Calculated properties

| Compound | System | Method | Remark | Lowest-formation-energy charge state with the Fermi level at the valence band edge of amorphous InGa3Zn2O8 [e] | Equilibrium defect charge in the n-type limit, EF = EC of amorphous InGa3Zn2O8 [e] |
|---|---|---|---|---|---|
| oxygen interstitial close to the amorphous HfO2/amorphous InGa3Zn2O8 interface | at a depth of 4.1 Å in amorphous HfO2 from interface 2, bonded to 2 Hf + 1 O for q = 0 and to 5 Hf for q = -2 | HSE | one site in one model; shallow levels aren't counted; its depth differs with its charge | 0.00 | -2 |